Simulation summary

Task: estimate the HSE06 + one-dimensional multiphonon theory result for a Si_i center in diamond cubic elemental silicon (space group #227) (net spin 1 μB at charge +1 and 0 μB at charge 0, in a metastable form at charge 0) (remark: one charge is never the lowest (negative U); one vibration describes it poorly; from an extrapolated curve; such values missed their lab check badly, and real capture can be far faster).
Answer: direct multiphonon hole capture cross-section at 450 K, charge state 0 1.5e-15 cm², hole trapping coefficient at 300 K via direct multiphonon emission, trap charge state 0 prior to capture 1.9e-08 cm³/s and E_a of the hole-capture cross-section σ_p(T) around 300 K (initial charge state q = 0) 0.02 eV

Task: estimate the LAK on r²SCAN geometries result for an O atom (bonded to 2 In and 2 Zn at 1.99 to 2.16 Å) (the higher in coupling of 2 such) in amorphous oxide of In and Zn in the atomic ratio 1:2 (defect-free, quenched sample 3) (remark: such values missed their lab check; a learned potential made the glass).
Answer: electric quadrupole coupling constant C_Q of the O-17 nucleus 2.23 MHz

Q: What does hybrid DFT (HSE06) give for an Os_Al center in wurtzite aluminium nitride (charge -2, spin 3/2, about C3v symmetry, nucleus: Al with 4 N at 1.87 to 1.90 Å, 5.22 Å from the atom with the most spin, mean of 6 alike) (remark: the isotropic part lacks core polarization)?
A: The isotropic component of the aluminum-27 hyperfine interaction is 3.09 MHz and the ²⁷Al anisotropic hyperfine constant b (A∥ = a + 2b) is 0.28 MHz.

Q: What does DD-PBE0 on HSE06 geometries give for the Al_Si-Sc_Si associate in 4H-carborundum (space group #186) (4H polytype, charge -1, spin 1/2, on the hexagonal site of Si and the quasi-cubic site of Si, about Cs symmetry, nucleus: C with 2 Si at 1.83 Å, 1 Al at 1.99 Å and 1 Sc at 2.14 Å, with the most spin)?
A: The A_iso(¹³C) is 48.3 MHz, the b(¹³C) (where A∥ = a + 2b) is 53.0 MHz and the net unpaired spin inside the atomic Voronoi polyhedron is 0.561 electrons.